Task: estimate the a fit to the RPA's screening (on r²SCAN's bands) result for ZnO in P4₂/mnm, no. 136.
Answer: range-separation parameter of the model dielectric function 1.37 Å⁻¹

Q: What does r²SCAN give for Cs₂WSe₂S₂ in Pnma, no. 62 (temperature: 300)?
A: The r2SCAN Boltzmann-transport lattice thermal conductivity κ_l along the best-conducting direction at room temperature is 0.28 W/(m·K), the Tr(κ_L)/3 of the isotopically pure material at room temperature (BTE, r2SCAN functional) is 0.24 W/(m·K), the four-phonon scattering fraction for heat-carrying modes at room temperature from the Boltzmann transport equation with r2SCAN is 22.8 %, the mean free path above which phonons carry half of the heat at room temperature (Boltzmann transport, r²SCAN) is 6.3 nm, the r2SCAN phonon thermal conductivity in the a direction at room temperature from Boltzmann transport theory is 0.22 W/(m·K) and the lattice thermal conductivity along the b axis at room temperature (BTE, r2SCAN) is 0.28 W/(m·K).

Task: estimate the HSE06+D3 result for CdAu2SiTe4 in I-42m.
Answer: net magnetic moment μ 0.00 μB per atom

Task: estimate the r²SCAN result for Cu₅Si₃ in P6₃/mcm, no. 193.
Answer: volume 12.7 Å³/atom

Q: What does r²SCAN give for B2O3NH3 in P1?
A: The ΔE_f is -1.58 eV atom⁻¹.

Task: estimate the r²SCAN result for SrPbHg6Ti8O24 in R-3.
Answer: ΔE_f -2.34 eV atom⁻¹

Task: estimate the r²SCAN+U result for V₃MoO₆ in R3, no. 146.
Answer: lowest zone-center optical phonon frequency 205 cm⁻¹

Task: estimate the r²SCAN result for calcite-type AlBO3 in R-3c.
Answer: maximum phonon frequency ω_max at the Gamma point (no NAC) 1269 cm⁻¹, ω of the strongest Raman mode (ω > 50 cm⁻¹) 938 cm⁻¹, Raman scattering efficiency of the strongest peak above 50 cm⁻¹ 16.7 10⁻⁹ per cm and steradian, area fraction of the strongest peak in the Raman spectrum 85 % and combined scattering efficiency of all Raman peaks above 50 cm⁻¹ (longitudinal optical phonons omitted) 19.7 10⁻⁹ per cm and steradian

Task: estimate the r²SCAN result for Zr3SnO in Cmcm.
Answer: bulk modulus K 145 GPa

Task: estimate the vdW-DF3-opt2 result for LiNdTe₅Se in P2₁/m, no. 11.
Answer: density ρ 6.19 g/cm^3, decomposition energy (negative if stable) 75 meV/atom and N(E_F) 0.15 per eV per atom

Task: estimate the r²SCAN, from the optical spectrum result for IrPt₂ in P6₃/mmc, no. 194.
Answer: ħω_p (Drude) 6.76 eV

Q: What does r²SCAN+rVV10 give for Sr₂AlWO₆ in Fm3̄m, no. 225?
A: The volume is 11.5 Å³/atom.

Task: estimate the r²SCAN, harmonic result for MnPd₈ in I4/mmm, no. 139.
Answer: min. optical phonon freq. at Γ (DFT-r2SCAN, neg. if imag.) 119 cm⁻¹, max. phonon frequency at q = 0 (r2SCAN, without NAC) 202 cm⁻¹, min. cell-doubling phonon freq. (r2SCAN, imaginary as negative) 64 cm⁻¹, frequency of the most unstable phonon mode from r2SCAN (negative, or 0 if all modes are stable) 0 cm⁻¹, maximum phonon frequency (r2SCAN) 224 cm⁻¹ and mean vibrational frequency from the r²SCAN functional 147 cm⁻¹

Task: estimate the r²SCAN result for HgCdTe2 in P3m1.
Answer: ΔE_f -0.38 eV atom⁻¹

Q: What does r²SCAN+rVV10 give for BeSiN₂ in P4̄2c, no. 112?
A: The density ρ is 3.27 g/cm^3, the decomposition energy (negative if stable) is 5 meV/atom and the cohesive energy of the solid is 6.03 eV atom⁻¹.
Measurements on BeSiN2 (wurtzite, P63mc) find a density of 3.24 g/cm³ (X-ray density).

Q: What does AMSET without the carriers' screening of phonons (r²SCAN's bands fitted to HSE06's, with spin-orbit coupling) give for KTlIn2Se4 in I422 (temperature: 600, bands: hse06, carriers: electrons, doping: 19)?
A: The AMSET electron drift mobility at T = 600 K is 11 cm²/Vs, the μ_e (AMSET, 600 K, second-best axis) is 8 cm²/Vs, the POP share of the total electron scattering rate at 600 K (pure crystal) is 97 %, the polar optical phonon scattering rate of electrons in the pure crystal at 600 K is 347.1 per ps, the μ_e (n = 10¹⁹ cm⁻³, 600 K, AMSET) is 10 cm²/Vs and the electron conductivity σ_n at 600 K (10¹⁹ electrons/cm³, AMSET) is 16 S/cm.

Task: estimate the r²SCAN+rVV10 result for the (101̄1) face of NF₃ in R3m, no. 160.
Answer: surface formation energy 0.06 J/m2

Task: estimate the r²SCAN result for Tm₁₅H₄O₁₅F₁₁ in P3m1, no. 156.
Answer: ΔE_f -3.83 eV atom⁻¹

Task: estimate the r²SCAN result for gamma-LaB₃O₆.
Answer: net magnetic moment μ 0.00 μB per atom

Q: What does r²SCAN give for the (111) surface of ZnAs in Pbca?
A: The valence band maximum below the vacuum level is 4.57 eV.

Q: What does r²SCAN+U+rVV10 give for NaW(O2)F5 in Fmm2?
A: The volume is 16.1 Å³/atom.

Q: What does HSE06 give for YBiZrO₅ in R3m, no. 160?
A: The theoretical VBM–CBM gap is 4.49 eV.

Q: What does r²SCAN+rVV10 give for Zr2WSiS8 in P312?
A: The density ρ is 4.21 g/cm^3, the decomposition energy (negative if stable) is 109 meV/atom, the cohesive energy of the solid is 5.36 eV atom⁻¹ and the N(E_F) is 0.05 per eV per atom.

Task: estimate the HSEsol result for TlLuAu₂Br₆ in P1, no. 1.
Answer: ΔE_f -1.00 eV atom⁻¹